Simulation summary

Compound  Symmetry  Case  Theory  Remark  Result
LiTaO3  R3c  LiNbO3-type structure, in compression along [2-1-10], other stresses relaxed  RPBE  not checked against measurements  ideal compressive strength (first peak of the true stress) 19.3 GPa; engineering compressive strain at the peak stress 12 %
Ir  Fm-3m  in compression along [100], other stresses relaxed  r²SCAN  not checked against measurements; in r2SCAN an instability sets in before the peak  ideal compressive strength (first peak of the true stress) 57.3 GPa; engineering compressive strain at the peak stress 14 %; ratio of the ideal strength to the Young's modulus 0.116
InP  F-43m  in compression along [110], other stresses relaxed  r²SCAN  not checked against measurements; in r2SCAN an instability sets in before the peak  ideal compressive strength (first peak of the true stress) 23.8 GPa; engineering compressive strain at the peak stress 19 %; ratio of the ideal strength to the Young's modulus 0.258
Mo  Im-3m  in compression along [100], other stresses relaxed  r²SCAN  not checked against measurements  ideal compressive strength (first peak of the true stress) 41.4 GPa; engineering compressive strain at the peak stress 10.5 %; ratio of the ideal strength to the Young's modulus 0.102
TaN  P-6m2  WC-type structure, in compression along [0001], other stresses relaxed  GGA-PBEsol  not checked against measurements; in r2SCAN an instability sets in before the peak  ideal compressive strength (first peak of the true stress) 340.0 GPa; engineering compressive strain at the peak stress 25 %
Al  Fm-3m  in compression along [110], other stresses relaxed  r²SCAN  not checked against measurements; in r2SCAN an instability sets in before the peak; the crystal gives way abruptly  ideal compressive strength (first peak of the true stress) 125.5 GPa; engineering compressive strain at the peak stress 25 %
HfO2  P21/c  baddeleyite structure, axes a < b < c, β = 100°, in compression along [010], other stresses relaxed  GGA-PBEsol  not checked against measurements; in r2SCAN an instability sets in before the peak  ideal compressive strength (first peak of the true stress) 29.0 GPa; engineering compressive strain at the peak stress 11 %
NiAl  Pm-3m  in compression along [110], other stresses relaxed  RPBE  not checked against measurements  ideal compressive strength (first peak of the true stress) 14.3 GPa; engineering compressive strain at the peak stress 13 %